Computed values

amorphous SiO$_{2}$ surface model (OH coverage = 4.1 nm⁻²), band of the Si-O stretch of OH bonded to Si (mixed with the motion of the slab's own bonds; one mode per cell) at the reacting site before the step O-H* + SiMe3(OEt) → O-SiMe3* + EtOH, A$_{cell}$ = 1.5 nm² | PBEsol (remark: such values missed their lab check in r2SCAN+rVV10; one small patch, and a learned potential made the glass; less sure, as it couples to atoms that were held) | harmonic wavenumber 899 cm-1
diamond cubic elemental silicon, substitutional gold dopant paired with the oxygen interstitial, charge +1, Cs symmetry, local vibrational mode: the highest of 2, an asymmetric Si-O-Si stretch | RPBE at r2SCAN's lattice | harmonic wavenumber (64-site cell, one k-point) 1030 cm-1